| compound | space group | case | method | remark | result | experimental value |
|---|---|---|---|---|---|---|
| Ru2PdNiSiGe3 | Cm | - | PET-OMat-S (machine-learned potential) | - | aggregate shear-wave velocity V_S 2.732 km/s; θ_D from elastic constants 371.2 K | - |
| tetragonal NbSn2 (1 0 0) surface | I4/mmm, No. 139 | 5.4 Å slab | hybrid DFT (HSE06) | doubtful: it includes the strain energy of another functional's geometry | specific surface energy 1.36 J/m^2 | - |
| triclinic VRuO3 | P-1, No. 2 | - | DFT (r2SCAN) | - | volume 10.1 A^3/atom | - |
| orthorhombic ordered SnS0.5Se1.5 | Pmn21, No. 31 | - | HSE06+D3(BJ) | - | calculated largest gap near E_F 1.287 eV; calculated energy separation between the highest filled and lowest empty states 1.287 eV | - |
| trigonal Ir2CoAl (11-20) surface | P3m1, No. 156 | 4.1 Å slab | DFT (r2SCAN) | - | density of states N(E) averaged over approximately E_F ± 0.2 eV 0.842 states/eV per atom; spin polarization near the Fermi level 3.31 %; maximum spin magnetic moment on a single atom 1.973 μB | - |
| orthorhombic Nb2Pt3 | Immm, No. 71 | - | vdW-DF3-opt1 | doubtful: it includes the strain energy of another functional's geometry | heat of formation -0.68 eV per atom | - |
| zinc-blende ZnS | F-43m | Rh substituting for Zn, 6.25% Rh | DFT (PBEsol) | - | total spin moment m_s of the cell 3 μB; maximum spin magnetic moment on a single atom 1.474 μB | - |
| orthorhombic ordered Cd0.25Zn0.75Te | Pmm2, No. 25 | - | DFT (PBEsol) | - | volume 29.4 A^3/atom | - |
| La3Pt4Zn4 | C2/m | Ni substituting for Zn, 1 in 12 | DFT (r2SCAN) | - | density of states N(E) averaged over approximately E_F ± 0.4 eV 0.504 states/eV per atom | - |
| orthorhombic TiO2 (0 0 1) surface | Pnma, No. 62 | 4.5 Å slab | DFT (PBEsol) | - | specific surface energy 0.80 J/m^2 | TiO2 (rutile, P42/mnm): mean surface energy 2.2 J/m² (calorimetry) |
| tetragonal Pt4PdCu4 | I4/mmm, No. 139 | - | EAM (force field) | - | volume 13.1 A^3/atom | - |
| tetragonal SrVCoP2 | I-4m2, No. 119 | Cu_{Co} defect, 1 in every 5 substituted | PBEsol+DMFT | - | largest local d moment surviving at long times in the paramagnet 0.722 μB; highest instantaneous on-site magnetic moment of the d electrons 2.001 μB | - |
| Zn8S5Se3 | Pmm2 | neutral Se-on-S antisite (site 3 of 3), 32-atom cell | HSE12s | - | calculated largest gap near E_F 2.709 eV; calculated energy separation between the highest filled and lowest empty states 2.709 eV | - |
| monoclinic ordered In0.25Al0.625Ga0.125Te0.25Se0.25S0.5 | Cm, No. 8 | - | PBEsol+D3(BJ) | doubtful: it includes the strain energy of another functional's geometry | mixing enthalpy with respect to Cm In2Al5GaTe4S4 and Cm In2Al5GaSe4S4 0.941 meV/atom | - |
| tetragonal Fe4Co3Pd | I41/amd, No. 141 | - | EAM (force field) | - | volume 11.8 A^3/atom | - |
| Ta2TiSiC4 | P3m1 | - | DFT (r2SCAN) | - | unit-cell parameter a 3.289 Å; c 11.05 Å | - |
| SrMgCu2Zn2 | P-3m1 | (11-20) surface, 6.4 Å film | hybrid DFT (HSE06) | - | vacuum work function 3.34 eV | - |
| Ta2MoGa2 | P4/mbm | - | PET-OMAD-S (machine-learned potential) | - | softest optical mode frequency at q = 0 (negative if unstable) 65.70 1/cm | - |
| tetragonal Rh5Ni2 | I4/mmm, No. 139 | neutral Ni_{Rh} defect (site 1 of 3), 35-site supercell | DFT (PBEsol) | - | average outward displacement of the defect's nearest neighbors -0.015 Å; largest displacement of a host atom 0.016 Å | - |
| cubic LiRh4GaO8 | F-43m, No. 216 | - | hybrid DFT (HSE06) | - | calculated largest gap near E_F 2.679 eV; calculated energy separation between the highest filled and lowest empty states 2.679 eV | - |
| triclinic ordered SnS1.5Se0.5 | P-1, No. 2 | 2D form, 1 ML | SCAN+rVV10 | - | electron affinity (EA) 5.22 eV | - |
| orthorhombic MgZrNi2 | Amm2, No. 38 | - | DFT (PBEsol) | - | volume 15.5 A^3/atom | - |
| tetragonal CaZn2AlSi | I-4m2, No. 119 | - | r2SCAN+rVV10 | - | heat of formation -0.30 eV per atom | - |
| HfPtSe2Te2 | - | sheet | GAM | doubtful | electron affinity (EA) 4.49 eV | - |
| Hf2ZrSe6 | - | 2D form | LAK | - | ionisation energy 6.01 eV | - |
| ordered SnTe0.25S1.75 | - | neutral V_{Sn} defect (next to 6 S) in a sheet, 36-site supercell | DFT (PBEsol) | doubtful | electron affinity (EA) 5.47 eV | - |
| monoclinic ordered In0.2Ga0.4Al0.4P | Cm, No. 8 | - | MACE-MPA-0 (machine-learned potential) | - | G_Hill 40.60 GPa; isotropic Young's modulus in the Voigt–Reuss–Hill (VRH) scheme 105.0 GPa; polycrystalline Poisson's ratio ν (Hill average) 0.294; Vickers hardness (empirical model) 6.130 GPa; isotropic aggregate V_P 6.292 km/s; aggregate shear-wave velocity V_S 3.401 km/s | - |
| tetragonal MgInSnBi (1 1 0) surface | P4mm, No. 99 | 14.6 Å slab | hybrid DFT (HSE06) | doubtful | density of states N(E) averaged over approximately E_F ± 0.2 eV 0.361 states/eV per atom | - |
| tetragonal Fr2LuAgBr6 | I4/mmm, No. 139 | S_{Br} defect, 1 in every 18 substituted | DFT (PBEsol) | - | total spin moment m_s of the cell 1 μB; maximum spin magnetic moment on a single atom 0.423 μB | - |
| triclinic Bi3Sb3S4Te5 | P1, No. 1 | 2D form, 1 ML | DFT (LDA) | - | calculated energy band gap 0.79 eV | - |
| Pt7Cu | Fm-3m | Zn substituting for Cu, 1 in 4 | DFT (r2SCAN) | - | unit-cell parameter a 7.812 Å; mean distance between the dopant and its 12 nearest neighbours 2.767 Å; relative change in mean atomic volume 0.263 % | - |
| tetragonal Na5CuO2Te | P4/mmm, No. 123 | Sb_{Te} defect, 1 in every 4 substituted | hybrid DFT (HSE06) | - | ΔE_sub 2.71 eV | - |